Computed values

formula	space group	theory	E_f [eV per atom]
Pt₄SiGe₃	Pmm2	DFT-LDA	0.5